Computed values

| compound | functional | Ge height above the topmost atoms of the clean surface [angstrom] | distance of Ge from the ideal lattice position [angstrom] | closest germanium–silicon contact distance [angstrom] | closest germanium–titanium contact distance [angstrom] | Bader charge on Ge [e] | greatest distance moved by a host atom [angstrom] |
|---|---|---|---|---|---|---|---|
| Ge in place of one Ti atom 1.1 Å below the Si/Ti-terminated Ti5Si3(0001) surface | rev-vdW-DF2 | -0.79 | 0.34 | 2.50 | 2.91 | -0.33 | 0.14 |